DFT results

When the Ca-Au-Ga-Al compound Ca$_2$Au$_2$GaAl$_3$ in Cm, monoclinic is calculated with r²SCAN, the average Bader volume per Ca atom is 13.6 Å3, the average Bader volume per Au atom is 33.6 Å3, the average Bader volume per Ga atom is 21.3 Å3 and the average Bader volume per Al atom is 14.4 Å3.
When the Au-Ag-In compound Au$_2$AgIn in Pmmn, orthorhombic is calculated with r²SCAN, the unscreened intraband plasma energy is 8.08 eV, the unscreened plasma energy (minimum over polarisation directions) is 7.80 eV, the plasmonic FOM (−Re ε/Im ε) at 633 nm is 1.1, the total solar absorptance of an opaque surface is 21 %, the VLT (10 nm film) is 28 % and the width of the hyperbolic region is 0.00 eV.
When sodium lithium indium phosphide (Na$_2$LiInP$_2$) in Ibam, orthorhombic is calculated with HSE, the theoretical electronic band gap is 1.79 eV.
We ran r²SCAN on Fe4Pt5 in I4/mmm and found that its d ln M/d ln V is 0.62 and its inverse volume compressibility is 210 GPa.
When Cs(Cl$_2$)(NO$_3$)$_2$ in P$\bar{1}$, triclinic is calculated with r²SCAN, the occupation n_2p per O atom is 4.4 and the occupied O 2p band center relative to the Fermi level is -3.38 eV.
When Sr6Nb7O21 in R-3 is calculated with r²SCAN, the C15 is -27.4 GPa.
When Ti3GeN in Cmcm is calculated with r²SCAN, the elastic shear modulus is 107 GPa, the modulus of elasticity is 267 GPa, the Poisson ratio (ν) is 0.25, the theoretical density is 5.72 g/cm³, the inverse volume compressibility is 178 GPa and the universal anisotropy index A^U is 0.62.
When cesium sodium vanadium chloride (Cs$_2$NaVCl$_6$) in Fm$\bar{3}$m, cubic is calculated with r2SCAN+U+rVV10, the principal EFG component V$_{zz}$ at the Cs site is 0.50 ×10²¹ V/m², the Cs-site field-gradient asymmetry parameter is 0.00, the magnitude of e²qQ/h at the Cs site is 0.041 MHz, the highest Cs NQR frequency is 0.009 MHz, the principal EFG component V$_{zz}$ at the Na site is 0.00 ×10²¹ V/m² and the principal EFG component V$_{zz}$ at the V site is 7.36 ×10²¹ V/m².